Simulation summary

We ran PBEsol+DMFT on W substituting for Ta (W_Ta) in tetragonal TaMo3 [#129] (1-in-8 replacement) and found that its largest lasting moment of a d shell in the paramagnet is 0.088 μB and its largest instantaneous moment of a d shell is 1.754 μB.
We ran PBEsol+DMFT on La2Fe3CoAs2N2 [Cm] and found that its largest lasting moment of a d shell in the paramagnet is 0.904 μB, its largest instantaneous moment of a d shell is 2.006 μB and its mass enhancement of the quasiparticles is 1.739.
When the orthorhombic MnB4 (0 1 0) surface [#58] (8.0 Å thick film) is calculated with PBEsol+DMFT, the largest lasting moment of a d shell in the paramagnet is 0.452 μB, the largest instantaneous moment of a d shell is 1.942 μB and the mass enhancement of the quasiparticles is 1.556.
When cubic Mg3Ni2Ga [#227] is calculated with PBEsol+DMFT, the largest lasting moment of a d shell in the paramagnet is 0.035 μB and the largest instantaneous moment of a d shell is 0.920 μB.
We ran PBEsol+DMFT on Zr substituting for Ta (Zr_Ta) (site 1 of 2) in trigonal MnTa2S4Se2 [#156] (1-in-8 replacement) (remark: not the ground state) and found that its largest lasting moment of a d shell in the paramagnet is 2.783 μB and its largest instantaneous moment of a d shell is 3.117 μB.
When tetragonal La2FeZnC [#123] is calculated with PBEsol+DMFT, the largest lasting moment of a d shell in the paramagnet is 0.578 μB and the largest instantaneous moment of a d shell is 1.892 μB.
We ran PBEsol+DMFT on the (001) surface of Fe4Al3 [I4/mmm] (9.8 Å film) and found that its largest lasting moment of a d shell in the paramagnet is 1.556 μB, its largest instantaneous moment of a d shell is 2.204 μB and its mass enhancement of the quasiparticles is 3.789.
We ran PBEsol+DMFT on a sheet of CrTe2I [C2/m] (2 layers) and found that its largest lasting moment of a d shell in the paramagnet is 3.478 μB and its largest instantaneous moment of a d shell is 3.676 μB.
We ran PBEsol+DMFT on monoclinic Li2MnF5 [#15] and found that its largest lasting moment of a d shell in the paramagnet is 3.922 μB and its largest instantaneous moment of a d shell is 3.971 μB.
We ran PBEsol+DMFT on MgCuO2 [Cmme] and found that its largest lasting moment of a d shell in the paramagnet is 0.869 μB and its largest instantaneous moment of a d shell is 0.939 μB.
We ran PBEsol+DMFT on monoclinic Fe5Sn [#10] and found that its largest lasting moment of a d shell in the paramagnet is 2.220 μB and its largest instantaneous moment of a d shell is 2.548 μB.
When Cd substituting for Bi (Cd_Bi) in tetragonal MnBi2S4 [#141] (1-in-8 replacement) is calculated with PBEsol+DMFT, the largest lasting moment of a d shell in the paramagnet is 4.590 μB and the largest instantaneous moment of a d shell is 4.639 μB.
We ran PBEsol+DMFT on rhombohedral Fe2CoNi [#160] and found that its largest lasting moment of a d shell in the paramagnet is 1.708 μB, its largest instantaneous moment of a d shell is 2.348 μB and its mass enhancement of the quasiparticles is 3.164.
We ran PBEsol+DMFT on Cd substituting for Mn in TiMnRhSn [F-43m] (1 in 8) (remark: doubtful: the result may owe much to the strain of another method's geometry) and found that its largest lasting moment of a d shell in the paramagnet is 2.461 μB and its largest instantaneous moment of a d shell is 2.916 μB.
When the tetragonal Ba2NiO4 (0 0 1) surface [#139] (19.3 Å thick film) is calculated with PBEsol+DMFT, the largest lasting moment of a d shell in the paramagnet is 0.198 μB, the largest instantaneous moment of a d shell is 1.240 μB and the mass enhancement of the quasiparticles is 1.234.
When a neutral Ru-on-Li antisite in LiSr2RuO6 [Fm-3m] (40-atom cell) is calculated with PBEsol+DMFT, the largest lasting moment of a d shell in the paramagnet is 1.757 μB and the largest instantaneous moment of a d shell is 2.292 μB.
We ran PBEsol+DMFT on W substituting for Mo (next to 4 S and 2 Se) in Mo3VS4Se4 [Imm2] (1 in 6) and found that its largest lasting moment of a d shell in the paramagnet is 0.283 μB and its largest instantaneous moment of a d shell is 1.820 μB.
We ran PBEsol+DMFT on Ti substituting for Sc in ScAg2CoF7 [Imma] (1 in 4) (remark: not the ground state) and found that its largest lasting moment of a d shell in the paramagnet is 2.924 μB and its largest instantaneous moment of a d shell is 2.937 μB.
When a (010)-oriented film of MnCr2TaO8 (around 10 Å in thickness, indices relative to the ordered structure's axes, outermost O exchanged for Se) is calculated with PBEsol+DMFT, the largest lasting moment of a d shell in the paramagnet is 3.038 μB and the largest instantaneous moment of a d shell is 3.254 μB.
When the orthorhombic Mn3P (0 0 1) surface [#63] (8.6 Å thick film) is calculated with PBEsol+DMFT (remark: not the ground state), the largest lasting moment of a d shell in the paramagnet is 3.873 μB and the largest instantaneous moment of a d shell is 3.958 μB.
We ran PBEsol+DMFT on Ca substituting for Rb in Rb2PdAgF6 [I4/mmm] (1 in 6) and found that its largest lasting moment of a d shell in the paramagnet is 1.551 μB and its largest instantaneous moment of a d shell is 1.716 μB.
We ran PBEsol+DMFT on orthorhombic VMoSe3Te [#44] and found that its largest lasting moment of a d shell in the paramagnet is 0.648 μB, its largest instantaneous moment of a d shell is 1.900 μB and its mass enhancement of the quasiparticles is 1.523.
When orthorhombic Ni2CuAgSn2 [#38] is calculated with PBEsol+DMFT, the largest lasting moment of a d shell in the paramagnet is 0.052 μB, the largest instantaneous moment of a d shell is 0.946 μB and the mass enhancement of the quasiparticles is 1.176.
We ran PBEsol+DMFT on tetragonal TiAl3N4 [#139] and found that its largest lasting moment of a d shell in the paramagnet is 0.373 μB and its largest instantaneous moment of a d shell is 1.450 μB.